Computed values

According to B3LYP, Cs2La2SnPbF12 [P3] (remark: doubtful: it includes the strain energy of another functional's geometry) has an energy of mixing from CsLaPbF6 and CsLaSnF6 in the P321 structure of 0.449 meV/atom.